First-principles data

formula & system & method & remark & adsorption energy (negative if bound) [eV] \\
\hline
MoCl5 on fully dehydroxylated α-quartz SiO2(0001), closed by siloxane bridges & molecular adsorption, coverage 0.70 nm⁻² & rev-vdW-DF2//r²SCAN+rVV10 & not checked against measurements & -0.37 \\
AlMe3 adsorbed on hydroxylated monoclinic HfO2(001), with 7.6 bridging OH per nm² & coverage 0.95 per nm², intact & RPA@PBEsol//r²SCAN+rVV10 & not checked against measurements; counts from the monomer, though the vapour can be largely dimers & -1.49 \\
SiF4 adsorbed on bare Ru(0001) & coverage 0.99 per nm², intact & r²SCAN+rVV10 & this method missed its lab check & -0.35 \\
Sb(SiMe3)3 adsorbed on hydroxylated α-Al2O3(0001), with 15.3 bridging OH per nm² & coverage 0.73 per nm², intact & ωB97M-V//r²SCAN+rVV10 & not checked against measurements & -1.06 \\